Computed values

O on Si's site at the antiphase boundary on (110) in SiC in F-43m (after sliding sideways from the ideal structure, charge 0) was studied in HSE06 on r2SCAN geometries (remark: not checked against measurements), where its segregation energy at the site closest to the fault plane (negative = bound) equals -4.221 eV.